DFT results

formula  space group  system  theory  D(E) averaged from about 0.2 eV below to about 0.2 eV above EF [states/eV per atom]
Nb5Te(010) slab  Cmmm  13.7 Å thick film  TASK  0.807